Simulation summary

Pd5LaP (P4/mmm, #123) by DFT (r2SCAN) => unscreened Drude plasma frequency ħω_p 3.42 eV, lowest of the three principal unscreened plasma energies 3.29 eV, lowest bulk plasmon energy 21.54 eV, percentage of solar radiation absorbed by an opaque slab 49 %, luminous transmittance T_lum for a 10 nm thin film 22 %, hyperbolic spectral bandwidth Δ(ħω) 0.00 eV
La2Ni4Al3 (Cmce) by DFT (r2SCAN) => unscreened Drude plasma frequency ħω_p 2.56 eV, lowest of the three principal unscreened plasma energies 2.06 eV, lowest bulk plasmon energy 13.77 eV, −ε1/ε2 at 633 nm 0.03, percentage of solar radiation absorbed by an opaque slab 42 %, luminous transmittance T_lum for a 10 nm thin film 23 %
Al9ZnSc2 (P4/mmm, #123) by DFT (r2SCAN) => unscreened Drude plasma frequency ħω_p 5.41 eV, lowest of the three principal unscreened plasma energies 4.17 eV, lowest bulk plasmon energy 15.50 eV, −ε1/ε2 at 633 nm 0.45, percentage of solar radiation absorbed by an opaque slab 29 %, luminous transmittance T_lum for a 10 nm thin film 11 %
La2Ni4InP3 (P-4m2) by DFT (r2SCAN) => unscreened Drude plasma frequency ħω_p 3.65 eV, lowest of the three principal unscreened plasma energies 2.98 eV, lowest bulk plasmon energy 15.42 eV, percentage of solar radiation absorbed by an opaque slab 50 %, luminous transmittance T_lum for a 10 nm thin film 31 %, hyperbolic spectral bandwidth Δ(ħω) 0.00 eV
PdCoTa (Cmcm, #63) by DFT (r2SCAN) => unscreened Drude plasma frequency ħω_p 3.15 eV, lowest of the three principal unscreened plasma energies 2.64 eV, lowest bulk plasmon energy 12.99 eV, percentage of solar radiation absorbed by an opaque slab 46 %, luminous transmittance T_lum for a 10 nm thin film 17 %, hyperbolic spectral bandwidth Δ(ħω) 0.00 eV
Sc2Pd9Cu (P4/mmm) by DFT (r2SCAN) => unscreened Drude plasma frequency ħω_p 3.93 eV, lowest of the three principal unscreened plasma energies 3.23 eV, lowest bulk plasmon energy 8.82 eV, percentage of solar radiation absorbed by an opaque slab 40 %, luminous transmittance T_lum for a 10 nm thin film 15 %, hyperbolic spectral bandwidth Δ(ħω) 0.00 eV
RuMg2Sc2 (I4/mmm, #139) by DFT (r2SCAN) => unscreened Drude plasma frequency ħω_p 4.44 eV, lowest of the three principal unscreened plasma energies 4.02 eV, lowest bulk plasmon energy 11.93 eV, −ε1/ε2 at 633 nm 0.27, percentage of solar radiation absorbed by an opaque slab 39 %, luminous transmittance T_lum for a 10 nm thin film 26 %
InTiHfC (P-3m1, #164) by DFT (r2SCAN) => unscreened Drude plasma frequency ħω_p 3.84 eV, lowest of the three principal unscreened plasma energies 1.78 eV, lowest bulk plasmon energy 15.03 eV, percentage of solar radiation absorbed by an opaque slab 48 %, luminous transmittance T_lum for a 10 nm thin film 23 %, hyperbolic spectral bandwidth Δ(ħω) 0.00 eV
Mg5Pd6Au (Immm) by DFT (r2SCAN) => unscreened Drude plasma frequency ħω_p 5.78 eV, lowest of the three principal unscreened plasma energies 5.05 eV, −ε1/ε2 at 633 nm 0.68, percentage of solar radiation absorbed by an opaque slab 31 %, luminous transmittance T_lum for a 10 nm thin film 34 %, hyperbolic spectral bandwidth Δ(ħω) 0.00 eV
Pt3In2Sn2 (C2/m) by DFT (r2SCAN) => unscreened Drude plasma frequency ħω_p 5.32 eV, lowest of the three principal unscreened plasma energies 4.09 eV, lowest bulk plasmon energy 13.01 eV, −ε1/ε2 at 633 nm 0.29, percentage of solar radiation absorbed by an opaque slab 39 %, luminous transmittance T_lum for a 10 nm thin film 29 %
Hg3FrF9 (P6/mmm, #191) by DFT (r2SCAN) => unscreened Drude plasma frequency ħω_p 2.81 eV, lowest of the three principal unscreened plasma energies 2.42 eV, lowest bulk plasmon energy 2.31 eV, width of the transparency window above the plasmon 2.42 eV, percentage of solar radiation absorbed by an opaque slab 52 %, luminous transmittance T_lum for a 10 nm thin film 96 %
AuCu4Pd (F-43m, #216) by DFT (r2SCAN) => unscreened Drude plasma frequency ħω_p 6.68 eV, −ε1/ε2 at 633 nm 0.24, percentage of solar radiation absorbed by an opaque slab 32 %, luminous transmittance T_lum for a 10 nm thin film 20 %, mean imaginary dielectric constant ε₂ due to interband transitions at wavelengths of 800 to 2500 nm 19
Nb3In2Se4S2 (P-6m2, #187) by r2SCAN+rVV10 => unscreened Drude plasma frequency ħω_p 2.02 eV, lowest of the three principal unscreened plasma energies 1.12 eV, lowest bulk plasmon energy 19.61 eV, percentage of solar radiation absorbed by an opaque slab 60 %, luminous transmittance T_lum for a 10 nm thin film 32 %, hyperbolic spectral bandwidth Δ(ħω) 0.00 eV
CaAg3In2 (C2/m) by DFT (r2SCAN) => unscreened Drude plasma frequency ħω_p 4.74 eV, lowest of the three principal unscreened plasma energies 3.62 eV, lowest bulk plasmon energy 10.28 eV, −ε1/ε2 at 633 nm 0.63, percentage of solar radiation absorbed by an opaque slab 29 %, luminous transmittance T_lum for a 10 nm thin film 26 %
C15 TaCo2 (Fd-3m) by DFT (r2SCAN) => unscreened Drude plasma frequency ħω_p 3.10 eV, lowest bulk plasmon energy 9.22 eV, −ε1/ε2 at 633 nm 0.09, percentage of solar radiation absorbed by an opaque slab 35 %, luminous transmittance T_lum for a 10 nm thin film 17 %, mean imaginary dielectric constant ε₂ due to interband transitions at wavelengths of 800 to 2500 nm 69
InZnAg2 (P4mm, #99) by DFT (r2SCAN) => unscreened Drude plasma frequency ħω_p 8.18 eV, lowest of the three principal unscreened plasma energies 7.66 eV, lowest bulk plasmon energy 10.11 eV, −ε1/ε2 at 633 nm 1.0, percentage of solar radiation absorbed by an opaque slab 20 %, luminous transmittance T_lum for a 10 nm thin film 21 %
NiB (nickel monoboride) (P212121, #19) by DFT (r2SCAN) => unscreened Drude plasma frequency ħω_p 3.34 eV, lowest of the three principal unscreened plasma energies 2.84 eV, lowest bulk plasmon energy 23.11 eV, −ε1/ε2 at 633 nm 0.00, percentage of solar radiation absorbed by an opaque slab 42 %, luminous transmittance T_lum for a 10 nm thin film 26 %
Al10Os2Yb (Cmcm, #63) by DFT (r2SCAN) => unscreened Drude plasma frequency ħω_p 2.05 eV, lowest of the three principal unscreened plasma energies 1.79 eV, lowest bulk plasmon energy 17.85 eV, percentage of solar radiation absorbed by an opaque slab 45 %, luminous transmittance T_lum for a 10 nm thin film 15 %, hyperbolic spectral bandwidth Δ(ħω) 0.00 eV
ReTaSi (Ima2, #46) by DFT (r2SCAN) => unscreened Drude plasma frequency ħω_p 1.79 eV, lowest of the three principal unscreened plasma energies 1.51 eV, lowest bulk plasmon energy 23.46 eV, percentage of solar radiation absorbed by an opaque slab 46 %, luminous transmittance T_lum for a 10 nm thin film 14 %, hyperbolic spectral bandwidth Δ(ħω) 0.00 eV
Al4Ga3Ag (Imm2, #44) by DFT (r2SCAN) => unscreened Drude plasma frequency ħω_p 8.19 eV, lowest of the three principal unscreened plasma energies 8.03 eV, lowest bulk plasmon energy 14.22 eV, −ε1/ε2 at 633 nm 1.8, percentage of solar radiation absorbed by an opaque slab 12 %, luminous transmittance T_lum for a 10 nm thin film 10 %
AgTl2F6 (P42/mnm, #136) by DFT (r2SCAN) => unscreened Drude plasma frequency ħω_p 2.58 eV, lowest of the three principal unscreened plasma energies 1.96 eV, lowest bulk plasmon energy 1.74 eV, interband absorption edge 1.01 eV, width of the transparency window above the plasmon 0.00 eV, percentage of solar radiation absorbed by an opaque slab 73 %
Sc4FePt3 (P4/mmm) by DFT (r2SCAN) => unscreened Drude plasma frequency ħω_p 5.94 eV, lowest of the three principal unscreened plasma energies 4.76 eV, lowest bulk plasmon energy 12.53 eV, −ε1/ε2 at 633 nm 0.55, percentage of solar radiation absorbed by an opaque slab 38 %, luminous transmittance T_lum for a 10 nm thin film 39 %
Rh3Sr4C5 (C2/m, #12) by DFT (r2SCAN) => unscreened Drude plasma frequency ħω_p 2.05 eV, lowest of the three principal unscreened plasma energies 0.36 eV, lowest bulk plasmon energy 11.25 eV, percentage of solar radiation absorbed by an opaque slab 60 %, luminous transmittance T_lum for a 10 nm thin film 47 %, hyperbolic spectral bandwidth Δ(ħω) 0.35 eV
PdYGe2 (R-3m, #166) by DFT (r2SCAN) => unscreened Drude plasma frequency ħω_p 4.45 eV, lowest of the three principal unscreened plasma energies 4.37 eV, lowest bulk plasmon energy 16.34 eV, percentage of solar radiation absorbed by an opaque slab 47 %, luminous transmittance T_lum for a 10 nm thin film 26 %, hyperbolic spectral bandwidth Δ(ħω) 0.00 eV
La2NiPt (Amm2) by DFT (r2SCAN) => unscreened Drude plasma frequency ħω_p 4.97 eV, lowest of the three principal unscreened plasma energies 4.14 eV, lowest bulk plasmon energy 11.57 eV, −ε1/ε2 at 633 nm 0.14, percentage of solar radiation absorbed by an opaque slab 43 %, luminous transmittance T_lum for a 10 nm thin film 26 %
Ag8Mg3Sr3 (Immm, #71) by DFT (r2SCAN) => unscreened Drude plasma frequency ħω_p 4.66 eV, lowest of the three principal unscreened plasma energies 4.24 eV, lowest bulk plasmon energy 8.01 eV, −ε1/ε2 at 633 nm 1.7, percentage of solar radiation absorbed by an opaque slab 21 %, luminous transmittance T_lum for a 10 nm thin film 39 %
Au2AgBa2 (Immm, #71) by DFT (r2SCAN) => unscreened Drude plasma frequency ħω_p 3.68 eV, lowest of the three principal unscreened plasma energies 3.32 eV, lowest bulk plasmon energy 7.42 eV, −ε1/ε2 at 633 nm 0.41, percentage of solar radiation absorbed by an opaque slab 46 %, luminous transmittance T_lum for a 10 nm thin film 40 %
ordered Hf0.75Ti0.25 (P63/mmc, #194) by DFT (r2SCAN) => unscreened Drude plasma frequency ħω_p 3.87 eV, lowest bulk plasmon energy 16.56 eV, percentage of solar radiation absorbed by an opaque slab 42 %, luminous transmittance T_lum for a 10 nm thin film 17 %, hyperbolic spectral bandwidth Δ(ħω) 0.00 eV, mean imaginary dielectric constant ε₂ due to interband transitions at wavelengths of 800 to 2500 nm 34
AuSc2S (Cmcm, #63) by DFT (r2SCAN) => unscreened Drude plasma frequency ħω_p 3.62 eV, lowest of the three principal unscreened plasma energies 1.85 eV, lowest bulk plasmon energy 11.77 eV, −ε1/ε2 at 633 nm 0.24, percentage of solar radiation absorbed by an opaque slab 46 %, luminous transmittance T_lum for a 10 nm thin film 45 %
Mn4Na3F12 (Im-3, #204) by r2SCAN+U => unscreened Drude plasma frequency ħω_p 1.70 eV, lowest bulk plasmon energy 1.32 eV, width of the transparency window above the plasmon 6.97 eV, percentage of solar radiation absorbed by an opaque slab 79 %, luminous transmittance T_lum for a 10 nm thin film 100 %, mean imaginary dielectric constant ε₂ due to interband transitions at wavelengths of 800 to 2500 nm 0.47
Au4Na6K (P-6m2, #187) by DFT (r2SCAN) => unscreened Drude plasma frequency ħω_p 3.13 eV, lowest of the three principal unscreened plasma energies 3.01 eV, lowest bulk plasmon energy 7.38 eV, −ε1/ε2 at 633 nm 0.35, percentage of solar radiation absorbed by an opaque slab 46 %, luminous transmittance T_lum for a 10 nm thin film 52 %
Pt2Ba6P (C2/m, #12) by r2SCAN+rVV10 => unscreened Drude plasma frequency ħω_p 1.59 eV, lowest of the three principal unscreened plasma energies 1.36 eV, lowest bulk plasmon energy 6.17 eV, percentage of solar radiation absorbed by an opaque slab 62 %, luminous transmittance T_lum for a 10 nm thin film 63 %, hyperbolic spectral bandwidth Δ(ħω) 0.00 eV